PtCu4(0 0 1) surface (I4/m, No. 87), 7.4 Å thick by DFT-HSE06 (remark: doubtful: the k-mesh, or the interpolation on it, may be too coarse) → vacuum work function 4.64 eV
ZrPd2O6 (P-31m), (11-20) surface, 10.2 Å film by DFT-HSE06 → calculated Eg 1.84 eV